DFT results

Within DFT (r2SCAN), La7RhPt4 in Cm is found to have a ΔEf of -1.0 eV per atom.

WVRbO6 in No. 149 was studied in DFT (r2SCAN), where its ΔEf equals -2.4 eV per atom.

Within r²SCAN+rVV10, TmBr2F in No. 71 is found to have a ΔEf of -2.9 eV per atom.

IrNi2MgO6 in No. 146 was studied in r²SCAN+U, where its ΔEf equals -1.4 eV per atom.

La6CoRh in R-3 was studied in DFT (r2SCAN), where its ΔEf equals -0.2 eV per atom.

Zr2CuIn in P4/mmm was studied in DFT (r2SCAN), where its ΔEf equals -0.3 eV per atom.

Ni2TlSbO6 in No. 146 was studied in r²SCAN+U, where its ΔEf equals -1.3 eV per atom.

Within DFT (r2SCAN), Ag3BiS3 in R3c is found to have a ΔEf of -0.2 eV per atom.

AuFrBr2Cl in No. 139 was studied in r²SCAN+rVV10, where its ΔEf equals -1.1 eV per atom.

Within r²SCAN+rVV10, CaK4Br6 in No. 167 is found to have a ΔEf of -2.1 eV per atom.

Ru6ZnGa5 in Cmmm was studied in DFT (r2SCAN), where its ΔEf equals -0.3 eV per atom.

Within r²SCAN+U, V4AmCe3O16 in No. 115 is found to have a ΔEf of -3.1 eV per atom.

Within DFT (r2SCAN), NbCr3Ag2S8 in No. 1 is found to have a ΔEf of -0.9 eV per atom.

In4Sr3Ba in No. 123 was studied in DFT (r2SCAN), where its ΔEf equals -0.5 eV per atom.

Within r²SCAN+U, Cr4Cu2CaBa4F28 in No. 5 is found to have a ΔEf of -3.3 eV per atom.

Within r²SCAN+U, AgMnPuO6 in P-31c is found to have a ΔEf of -1.7 eV per atom.

Within DFT (r2SCAN), IrCoLaP2 in No. 119 is found to have a ΔEf of -1.0 eV per atom.

Within DFT (r2SCAN), Zr2Rh in I4/mcm is found to have a ΔEf of -0.6 eV per atom.

Within DFT (r2SCAN), W4Nb in No. 12 is found to have a ΔEf of 0.0 eV per atom.

defect chalcopyrite CdIn2Se4 in I-4 was studied in r²SCAN+rVV10, where its ΔEf equals -0.7 eV per atom.

AgLaOSe in No. 129 was studied in DFT (r2SCAN), where its ΔEf equals -2.2 eV per atom.

C12H10Cl2N2Zn in No. 2 was studied in r²SCAN+rVV10, where its ΔEf equals -0.2 eV per atom.

Within DFT (r2SCAN), AlZn2Mg2 in No. 127 is found to have a ΔEf of 0.0 eV per atom.

Cs3KNa2I6 in C2/m was studied in r²SCAN+rVV10, where its ΔEf equals -1.6 eV per atom.